Simulation summary

r²SCAN gives an In atom (neighbours O at 2.04, 2.12, 2.22, 2.28 and 2.48 Å; nearest metal Ga at 2.99 Å; 2.04 Å from the defect) with the most spin in its sphere at an O vacancy (charge +1; the missing O was bonded to 2 In and 2 Zn; nearest metals Zn at 1.8 Å, In at 2.0 Å, Zn at 2.1 Å, In at 2.4 Å and Ga at 3.4 Å) in InGaZnO$_{4}$ quenched into the amorphous state at 270 K ps⁻¹ (remark: not checked against measurements; a learned potential made the glass; it may ionize in a larger cell; this method's Ga and In couplings were 30 to 70% too small in two measured radicals; the isotropic part lacks core polarization; this form is never the stable one in HSE06) an isotropic ¹¹⁵In hyperfine coupling of 2265 MHz, a principal ¹¹⁵In hyperfine value (smallest in size) of 2216 MHz, a principal ¹¹⁵In hyperfine value (middle in size) of 2220 MHz and a principal ¹¹⁵In hyperfine value (largest in size) of 2358 MHz.
HSE06 on r²SCAN geometries predicts that an In atom (neighbours O at 2.07, 2.14, 2.15, 2.16 and 2.22 Å; nearest metal Ga at 2.93 Å; 5.01 Å from the defect) at an O vacancy (charge +1; the missing O was bonded to 3 In and 1 Zn; nearest metals In at 2.0 Å, Zn at 2.1 Å, In at 2.2 Å, In at 2.6 Å and Zn at 3.6 Å) in a-In–Ga–Zn–O with cation ratio In:Ga:Zn = 2:1:2 (remark: not checked against measurements; a learned potential made the glass; this method's Ga and In couplings were 30 to 70% too small in two measured radicals; the isotropic part lacks core polarization; this form is never the stable one in HSE06) has an isotropic ¹¹⁵In hyperfine coupling of 48.5 MHz, a principal ¹¹⁵In hyperfine value (smallest in size) of 47.9 MHz, a principal ¹¹⁵In hyperfine value (middle in size) of 48.2 MHz and a principal ¹¹⁵In hyperfine value (largest in size) of 49.5 MHz.